Simulation summary

| compound | space group | case | theory | remark | result |
|---|---|---|---|---|---|
| amorphous SiO2 between W(110) electrodes with 1.8 more O per nm² | - | Si atom (bonded to 3 O at 1.66 to 1.78 Å and 1 W at 2.56 Å; 2.2 Å into the amorphous SiO2 from the electrode's outer plane) in a stack | r2SCAN ΔSCF | atoms' shifts narrowly missed their lab check; one small model of the interface; the stack has a lower, rebuilt form; the shift's zero is unsure by a few tenths of an eV; the frozen core made Si's shifts 12% too large in test molecules | core-level Si 2p binding-energy shift (relative to the mean line 3 to 5.5 Å from the metal in the amorphous SiO2) -2.07 eV |
| SiO₂ on (001) silicon (model 3) | - | Si atom (bonded to 4 Si at 2.35 to 2.36 Å; 8.8 Å into the Si from the interface) in a stack | PBEsol ΔSCF on HSE06 geometries | atoms' shifts narrowly missed their lab check; one small model of the interface; the frozen core made Si's shifts 12% too large in test molecules | core-level Si 2p binding-energy shift (relative to the mean line inside the Si) -0.01 eV; initial-state part of the Si 2p shift (relative to the mean line inside the Si) -0.01 eV; final-state (screening) part of the Si 2p shift (relative to the mean line inside the Si) 0.00 eV |
| alpha-quartz SiO2 | P3221 | S on O's site next to interstitial F, charge -1, atom: Si with 3 O at 1.63 to 1.65 Å, 1 F at 1.68 Å and 1 S at 2.30 Å, 1.7 Å from the defect | PBEsol ΔSCF on r2SCAN geometries | such values missed their lab check; the frozen core may make Si's shifts 10 to 20% too large | core-level Si 2p binding-energy shift (relative to the perfect crystal) -1.44 eV |
| HfO2/nitrided SiO2 on Si(001) | - | Si atom (bonded to 3 N at 1.70 to 1.74 Å and 1 O at 1.72 Å; 0.3 Å into the amorphous HfO2 from the SiO2/HfO2 interface nearest the channel's lower face) in a stack | HSE06 ΔSCF | atoms' shifts narrowly missed their lab check; one small model of the interface; the frozen core made Si's shifts 12% too large in test molecules; includes this model's interface dipole | core-level Si 2p binding-energy shift (relative to the mean line inside the Si) 1.99 eV |
| w-AlN | - | Si_Al–B_Al complex, charge +1, atom: Si with 4 N at 1.72 to 1.79 Å, part of the defect | PBEsol ΔSCF on r2SCAN geometries | such values missed their lab check; the frozen core may make Si's shifts 10 to 20% too large | core-level Si 2p binding-energy shift (relative to Si on Al's site at charge +1) -0.46 eV |
| Si-I | - | Nᵢ–N_Si complex, charge 0, atom: Si with 2 N at 1.77 Å and 2 Si at 2.50 Å, part of the defect | r2SCAN ΔSCF | such values missed their lab check; one k-point can split like atoms by about 0.3 eV; the frozen core may make Si's shifts 10 to 20% too large | core-level Si 2p binding-energy shift (relative to the perfect crystal) 1.37 eV; initial-state part of the Si 2p shift (relative to the perfect crystal) 1.21 eV; final-state (screening) part of the Si 2p shift (relative to the perfect crystal) 0.16 eV |
| SiO2 on Si3N4 (model 2) | - | Si atom (bonded to 4 O at 1.61 to 1.64 Å; 0.3 Å into the amorphous Si3N4 from the interface) in a stack | HSE06 ΔSCF | atoms' shifts narrowly missed their lab check; one small model of the interface; the frozen core made Si's shifts 12% too large in test molecules | core-level Si 2p binding-energy shift (relative to the mean line inside the amorphous Si3N4) 1.64 eV |
| β-Si3N4 | P63/m | vacancy of N, charge -1, on the N site with 3 Si at 1.73 to 1.74 Å, atom: Si with 3 N at 1.73 to 1.80 Å, 1.7 Å from the defect | PBEsol ΔSCF on r2SCAN geometries | such values missed their lab check; the frozen core may make Si's shifts 10 to 20% too large | core-level Si 2p binding-energy shift (relative to the perfect crystal) -1.73 eV |